Calculated properties

Substitutional Tl on the In site (Tl$_\text{In}$) in InSnVBr$_6$ (indium tin vanadium bromide) in P312 (1/6 substitution) was studied in r²SCAN50, where its computed widest DOS gap near the Fermi level E$_F$ equals 2.627 eV, its net spin magnetic moment per cell equals 12 μ_B and its maximum site-projected spin moment equals 2.652 μ_B.
Within DFT (LDA), the (001) surface of RhAsP in P21/c (11.0 Å film) is found to have a computed E$_{gap}$ of 0.0 eV.
Pb3SSeTe in C2/m was studied in DFT-r2SCAN, where its formation energy equals -0.6 eV/atom.
YAgSeTe in Cmm2 was studied in DD-PBE0, where its computed widest DOS gap near the Fermi level E$_F$ equals 1.284 eV and its computed energy gap between occupied and unoccupied states equals 1.284 eV.
Within MACE-MPA-0 (machine-learned potential), CuTa$_2$O$_6$ (copper tantalum oxide) in P-1 (remark: not the ground state) is found to have a bulk modulus B$_0$ of 90 GPa.
Within DFT-HSE06, substitutional Lu on the Y site (Lu$_\text{Y}$) (next to 4 P) in Y$_4$AsP$_2$ in P2$_1$/m (1/16 substitution) is found to have a substitution energy E$_{sub}$ of 0.3 eV.
A (010)-oriented surface of SrZrSe$_3$ (strontium zirconium selenide) in Pnma (film 3.9 angstroms in thickness) was studied in DFT-r2SCAN, where its electron affinity equals 4.5 eV.
Within HISS, Sn$_5$As$_4$P in I4/mmm (remark: doubtful) is found to have a DOS near E$_F$ (about ±0.2 eV) of 0.351 states/eV per atom.